DFT results

Pt2Pd7Ca2Sr (R-3m) by r²SCAN -> spectral extent of optical hyperbolicity 0.00 eV, average interband ε₂ between 800 and 2500 nm 41
PdCa3N (Pm-3m) by r²SCAN -> mean Bader charge on calcium atoms 1.34 e, mean Bader charge on palladium atoms -1.98 e, mean Bader charge on nitrogen atoms -2.05 e
GaZnPt2Sr (I-4m2) by r²SCAN -> ⟨V_Bader⟩(Sr) 18.0 Å^3, ⟨V_Bader⟩(Pt) 26.4 Å^3, ⟨V_Bader⟩(Zn) 13.8 Å^3, ⟨V_Bader⟩(Ga) 15.0 Å^3
Au7Mg12Sr2 (P-6) by r²SCAN -> Au 5d orbital occupancy per atom 9.8, band center ε_5d − EF of occupied Au states -5.08 eV
Ca5Sn2 (Cccm), 119Sn Mössbauer spectrum by r²SCAN -> Sn IS vs. CaSnO3 or SnO2 1.81 mm/s, quadrupole splitting ΔEQ of Sn 0.21 mm/s, EFG Vzz (Sn) -2.40 ×10²¹ V/m², EFG asymmetry parameter η at the Sn site 0.44
Ni2ScGe (P6_3/mmc) by r²SCAN -> spectral extent of optical hyperbolicity 0.15 eV, average interband ε₂ between 800 and 2500 nm 27
Pd2MgSb (Fm-3m) by r²SCAN -> C11 136 GPa, C12 110 GPa, C44 53.6 GPa
FrAl(NH2)4 (P4/n) by r2SCAN+rVV10 -> electron effective mass in the ab plane 0.36 mₑ, effective mass of electrons along the crystallographic c axis 0.40 mₑ
ScZnCsSe3 (Cmcm) by r2SCAN+rVV10 -> density of states effective mass for electrons 2.8 mₑ, CB effective density of states at 300 K 1.2e+20 per cm³, energy of the next conduction band above the lowest one 0.03 eV, hole effective mass 0.58 mₑ, mdh* 1.0 mₑ, 300 K effective density of valence-band states NV 2.6e+19 per cm³
VCs2Te2Se (C2/m) by r2SCAN+rVV10 -> net magnetization 0.00 Bohr magnetons per atom
La2CuInSe5 (Pnma) by r²SCAN -> La 5d orbital occupancy per atom 1.8, La 4f orbital occupancy per atom 0.2, VBM-referenced center of mass of the occupied La 4f partial DOS -1.80 eV, Cu 3d orbital occupancy per atom 9.7, VBM-referenced center of mass of the occupied Cu 3d partial DOS -1.99 eV, In 5s orbital occupancy per atom 1.0
AuAsTe2 (P4/mmm) by r2SCAN+rVV10 -> ε′(633 nm) -21, imaginary permittivity ε″ at 633 nm 19
Ra(OH)At·4H2O (P-1) by r2SCAN+rVV10 -> calculated smallest direct gap 3.36 eV, calculated Eg (with SOC) 2.76 eV, calculated spin-orbit-corrected direct band-gap energy 2.76 eV
TiZrHf2N4 (P2/m) by HSE -> calculated energy gap 0.00 eV
Zr2PaNa3Se6 (P-1) by r²SCAN -> net magnetization 0.00 Bohr magnetons per atom
OsAcRa2O6 (Fm-3m) by r²SCAN -> conduction-band effective mass 0.92 mₑ